Calculated properties

Compound, Space group, System, Theory, Remark, Result, lab value
niobium monoarsenide (NbAs), I4₁md, "(100) surface plane, slab thickness = 8.6 Å", DFT (PBEsol), -, specific surface energy 2.60 J/m2, -
BiSbTe₃, R3m, -, r2SCAN+D4, doubtful: it includes the strain energy of another functional's geometry, E_f -0.19 eV atom⁻¹, -
rock-salt GaN, Fm-3m, "(001) surface, 8.4 Å film", r2SCAN meta-GGA, doubtful: it includes the strain energy of another functional's geometry, specific surface energy 1.10 J/m2, -
titanium(II) oxide (TiO), -, "(101̄1)-oriented film, thickness of about 7 Å, with substitution of the outermost O by N", r2SCAN meta-GGA, -, net magnetic moment μ 0.07 μB per atom, -
TiNb₃Co₈, P4̄m2, "neutral vacant Nb site (next to 12 Co and 4 Nb), 24-atom supercell, referenced to the pure elements", DFT (PBEsol), -, formation enthalpy 2.43 eV, -
rutile nickelous fluoride(001) surface, -, slab thickness = 6.1 Å, DFT (PBEsol), doubtful, mean nearest-neighbour distance 1.860 Å; extent of the slab's atomic coordinates along the surface normal 4.449 Å; closest atom–atom distance 1.831 Å, -
Li₂AgCl₃(010) surface, Immm, slab thickness = 5.2 Å, revPBE, -, valence band maximum below the vacuum level 5.84 eV, -
NbSi3C4, R3m, "neutral C vacancy (site 2 of 4), 32-atom cell", DFT (PBEsol), "doubtful: the average over energy may be far from the value at the Fermi level itself, and can even change the other way", D(E) averaged from about 0.4 eV below to about 0.4 eV above EF 0.256 states/eV per atom, -
2H-SiC, P63mc, "(10-10) surface, 8.0 Å film, hydrogen-capped", HSE06 hybrid DFT, -, calculated VBM–CBM gap 3.94 eV, "bulk SiC (2H, P63mc): band gap = 3.3 eV (indirect)"
sodium metaniobate (NaNbO₃), R3c, "Ta-for-Nb substitution, 1 of 8 replaced", MACE-MPA-0 (machine-learned potential), -, energy of substitution -1.14 eV, -
ordered Zn₀.₅Cd₀.₅Ga₀.₅Al₁.₅O₄, R3m, "neutral Zn-on-Al antisite defect, 28-atom supercell, referenced to the pure elements", r2SCAN meta-GGA, doubtful: it includes the strain energy of another functional's geometry, formation enthalpy 6.05 eV, -
cubic Laves phase HfZn₂, -, "neutral vacant Hf site, 24-atom supercell", r2SCAN meta-GGA, -, D(E) averaged from about 0.4 eV below to about 0.4 eV above EF 0.691 states/eV per atom, -